Simulation summary

* MgZn2Al2Si3N8 in Pm: PBE+D3 (remark: doubtful: it includes the strain energy of another functional's geometry) enthalpy of mixing ΔH_mix from the Pm end members Zn₃Al₂Si₃N₈ and Mg₃Al₂Si₃N₈ 0.219 meV per atom